NaInSnF<sub>6</sub> in P312 was studied in QSGW, where its theoretical band gap equals 7.10 eV.
Within PBEsol, YTlSe<sub>2</sub> in P6<sub>3</sub>/mmc (+2% (0001) biaxial strain, out-of-plane dimension fixed) is found to have a theoretical band gap of 1.12 eV.
Within HSE03, Mg<sub>3</sub>Ru in P6<sub>3</sub>/mmc is found to have a theoretical band gap of 0.00 eV.
Within WC, ordered Hf<sub>1.5</sub>Ti<sub>0.5</sub>CN in P4mm is found to have a theoretical band gap of 0.00 eV.
BePbSb<sub>2</sub> in I-42d (+2% (100) biaxial strain) was studied in r²SCAN+D3(BJ), where its theoretical band gap equals 0.00 eV.
BaMgPH in P63mc (-3% biaxial strain in the (0001) plane, other dimensions held) was studied in DD-RSH-CAM, where its theoretical band gap equals 2.04 eV.
ZrSn3S7Se in R3m was studied in HSE12, where its theoretical band gap equals 1.71 eV.
HfV<sub>2</sub>Rh<sub>9</sub> in P-3m1 (-0.8% (0001) biaxial strain) was studied in HSE06, where its theoretical band gap equals 0.00 eV.
Within HSE06, HfNH in F-43m is found to have a theoretical band gap of 3.02 eV.
Within HSE06, ordered Hg<sub>0.5</sub>Cd<sub>0.5</sub>Se<sub>0.75</sub>Te<sub>0.25</sub> in Pm is found to have a theoretical band gap of 0.28 eV.
Within HSE06+D3(BJ), TeO<sub>2</sub> in Pmc2<sub>1</sub> is found to have a theoretical band gap of 4.39 eV. In the lab, TeO2 (amorphous) shows an optical gap of 3.79 eV (bulk glass).
Within vdW-DF3-opt1, ordered Si<sub>2.5</sub>GeSn<sub>0.5</sub>C in R3m is found to have a theoretical band gap of 0.00 eV.
Within optB88-vdW, La<sub>4</sub>Pd<sub>2</sub>Zn<sub>2</sub>BC in I4/mmm (under uniaxial strain of -1.2% in the [100] direction) is found to have a theoretical band gap of 0.00 eV.
Within HSE06, NaLi<sub>2</sub>Ta<sub>3</sub>O<sub>6</sub> in Cm is found to have a theoretical band gap of 2.64 eV.
Si<sub>3</sub>Al<sub>5</sub> in Cmmm was studied in HSE06, where its theoretical band gap equals 0.00 eV.
Zr<sub>2</sub>Sb<sub>2</sub>S in I4/mmm was studied in HSE12, where its theoretical band gap equals 0.00 eV.
Within HSE06, MgCd2S3 in I-4m2 (+1.5% uniaxial strain along [001], other dimensions held) is found to have a theoretical band gap of 2.71 eV.
LiNbO<sub>3</sub> in P4mm was studied in PBEsol, where its theoretical band gap equals 1.80 eV. In experiments on LiNbO3 (R3c), the optical gap is 3.7 eV (298 K).
Within DD-r²SCANH, KAlO2 in Pna21 is found to have a theoretical band gap of 7.94 eV.
Within evGW0@r²SCAN, Li2BaI4 in C2/m is found to have a theoretical band gap of 6.61 eV.
Within HISS, ordered In<sub>0.6</sub>Al<sub>0.4</sub>P<sub>0.4</sub>Sb<sub>0.6</sub> in R3m is found to have a theoretical band gap of 0.65 eV.
SrMg<sub>2</sub>As<sub>2</sub> in P-3m1 was studied in HSE06, where its theoretical band gap equals 1.96 eV.
wurtzite CdSe (under uniaxial strain of -1.5% in the [11-20] direction) was studied in PBEsol, where its theoretical band gap equals 0.49 eV. As measured, unstrained CdSe (hexagonal, P63mc) has a band gap of 1.7 eV.
TiRuCoP<sub>2</sub> in I-4m2 (in the unit cell of ScRuCoP<sub>2</sub>) was studied in PBEsol, where its theoretical band gap equals 0.00 eV.